DFT results

Within DFT-r2SCAN, the (11-20) surface of KAsF6 (R-3m) (15.0 Å film) is found to have a surface energy of 0.12 J/m².

a (11-20)-oriented GeHfO3 surface (No. 160) (5.8 Å thick layer) was studied in DFT-HSE06, where its surface energy equals 0.56 J/m².

Within optB88-vdW, a (100)-oriented surface of AuSnAs (gold tin arsenide) (No. 5) (13.3 Å thick layer) is found to have a surface energy of 0.53 J/m².

A (110)-oriented surface of Y-Nb-Ru compound Y3NbRu4 (No. 123) (6.9 Å thick layer) was studied in DFT-PBEsol, where its surface energy equals 1.87 J/m².